Calculated properties

r2SCAN run on V_O in low-density a-InGaZnO4 (5.53 g/cm³), average of O sites with first-shell composition In2Zn2 (remark: a learned potential made the glass; not checked against measurements) finished: energy relative to the average O site, charge +2 = -0.04 eV
HSE06 run on diamond cubic Si, (Pt_Si–Na_i) defect complex, net spin moment: 1 μB for charge 0, 0 μB for charge -1 (remark: the spin is unsure) finished: ΔQ (0/-1) = 1.87 amu^½ Å, max. atomic displacement, 0/-1 = 0.11 Å
r2SCAN+rVV10 run on slab model of the tetragonal HfO2 (112) surface (P42/nmc, free-standing, 12 cation layers), indexing cell: 3.6 × 3.6 × 5.2 Å, adsorbates: none, symmetry: constrained (remark: not checked against measurements; keeps its phase only while its symmetry is held) finished: surface formation energy (mean of both faces) = 2.1 J/m^2, E_rel (reference: bulk monoclinic P21/c) = 524.3 meV per cation, relative energy (vs. this slab's lowest-energy structure found) = 85 meV per cation, magnitude of the vacuum-level offset between the two faces = 0.00 eV
r2SCAN-D4//ωB97X-D3(BJ) run on gaseous MoCl4(OMe)⁻, triplet, anion of: tetrachloro(methoxo)molybdenum (remark: the singlet is spin-contaminated, so the true gap is probably about twice this) finished: electronic energy of the singlet state with respect to the triplet state = 0.39 eV
optB88-vdW//r2SCAN+rVV10 run on AlN(0001), with NH2 on three in four of the top Al atoms and NH3 on the rest, carrying the product of N-H* + Mo(NtBu)2(NMe2)2 → N-Mo(NtBu)2(NMe2)* + HNMe2, reaction Mo(NtBu)2(NMe2)* + H2 → MoH(NtBu)(NHtBu)(NMe2)*, surface cell area 1.00 nm² (remark: not checked against measurements; the polar slab has an unscreened field; the precursor's own reaction is doubtful) finished: activation energy from the adsorbed state = 1.90 eV, saddle-point energy relative to the isolated reactants = 1.77 eV, reaction energy to the adsorbed products, relative to the separated reactants = 0.71 eV
PBE0-D3(BJ) run on gas-phase reaction In(NEtMe)3 → In(NEtMe)2 + NEtMe (remark: not checked against measurements) finished: bond-breaking enthalpy at 298 K = 208.7 kJ/mol, reaction entropy at 298 K and 1 bar = 204 J/(mol K)
CCSD(T)//ωB97X-D3(BJ) run on the gas-phase dissociative ionization e⁻ + AsCl2(OEt) → AsCl(OEt) + Cl⁺ + 2 e⁻ (remark: not checked against measurements) finished: thermodynamic threshold (T = 0 K) = 16.30 eV
r2SCAN+rVV10 run on amorphous Al2O3 film surface carrying 7.2 fluorine atoms per nm², top Al atom (originally bonded to 2 O and 2 F) carrying 1 H (the surface has 1 F fewer), 1.11 nm² supercell (remark: one patch of a glass that a learned potential made; the surface is metastable, as it has a lower form) finished: Bader partial charge on the aluminum atom = 2.50 e, Δz(Al), outward positive = 0.05 Å, shortest bond length between the Al atom and the surface = 1.77 Å, residual coordination number of the Al atom to the surface = 3